- NH₂* on Ir(111) with C5H5 preadsorbed at 1.9 nm⁻², 1.61 nm² cell: rev-vdW-DF2 (remark: the layer rearranges into a lower form than its reference) d(N_ads–Ir_surf), shortest 2.11 Å, internal N-H bond length of the adsorbate 1.02 Å